With DFT-r2SCAN, we obtain for Zr5Pb3O (P6_3/mcm, No. 193) a perceptual lightness L* of 74, a CIELAB a* (+ red, − green) of 1, a yellowness (b*) of -1 and a chroma in the CIE L*a*b* colour space of 2.
Calculations on Y4Se3 (R-3m) with r²SCAN+rVV10 yield a perceptual lightness L* of 81, a CIELAB a* (+ red, − green) of -4, a yellowness (b*) of 35 and a chroma in the CIE L*a*b* colour space of 36.
With r²SCAN+rVV10, we obtain for BaCuBi (P6_3/mmc, No. 194) a perceptual lightness L* of 75, a CIELAB a* (+ red, − green) of -1, a yellowness (b*) of 15 and a chroma in the CIE L*a*b* colour space of 15.
Calculations on Nb4Ru5Al (P4/mmm, No. 123) with DFT-r2SCAN yield a perceptual lightness L* of 80, a CIELAB a* (+ red, − green) of -1, a yellowness (b*) of -1 and a chroma in the CIE L*a*b* colour space of 2.
With DFT-r2SCAN, we obtain for ScTiNi (Pnma, No. 62) a perceptual lightness L* of 75, a CIELAB a* (+ red, − green) of 0.00, a yellowness (b*) of 1 and a chroma in the CIE L*a*b* colour space of 1.
Calculations on In7Sn3 (C2/m, No. 12) with DFT-r2SCAN yield a perceptual lightness L* of 92, a CIELAB a* (+ red, − green) of 0.00, a yellowness (b*) of 1 and a chroma in the CIE L*a*b* colour space of 1.
Calculations on Ag5ZnSb (P4/mmm, No. 123) with DFT-r2SCAN yield a perceptual lightness L* of 89, a CIELAB a* (+ red, − green) of 2, a yellowness (b*) of 7 and a chroma in the CIE L*a*b* colour space of 7.
With DFT-r2SCAN, we obtain for Co3PdAl4 (P4/mmm) a perceptual lightness L* of 72, a CIELAB a* (+ red, − green) of 0.00, a yellowness (b*) of 8 and a chroma in the CIE L*a*b* colour space of 8.
With DFT-r2SCAN, we obtain for CaZr2S4 (Cmcm, No. 63) a perceptual lightness L* of 57, a CIELAB a* (+ red, − green) of 2, a yellowness (b*) of 4 and a chroma in the CIE L*a*b* colour space of 4.
With DFT-r2SCAN, we obtain for TbAu2In (Fm-3m) a perceptual lightness L* of 89, a CIELAB a* (+ red, − green) of -4, a yellowness (b*) of 19 and a chroma in the CIE L*a*b* colour space of 20.
Calculations on BaAgSn3 (I4mm, No. 107) with DFT-r2SCAN yield a perceptual lightness L* of 80, a CIELAB a* (+ red, − green) of 1, a yellowness (b*) of 1 and a chroma in the CIE L*a*b* colour space of 1.
Calculations on Ra2CaRuO6 (Fm-3m, No. 225) with DFT-r2SCAN yield a perceptual lightness L* of 57, a CIELAB a* (+ red, − green) of -2, a yellowness (b*) of 0.00 and a chroma in the CIE L*a*b* colour space of 2.